Calculated properties

Calculations on F-43m ZnTe(110)/Fm-3m PbTe(100) with r2SCAN+rVV10 yield a work per unit area to separate the interface into two free surfaces of 0.25 J/m^2, a minimum distance across the interface d_min of 2.73 angstrom and an interface dipole of 0.40 eV.